Simulation summary

* Cu4Ni2InSn [Imma]: DFT-PBEsol (remark: doubtful: the cell and its end members may not have kept one structure) enthalpy of mixing ΔH_mix from the P4/nmm end members Cu2NiSn and Cu2NiIn -0.742 meV/atom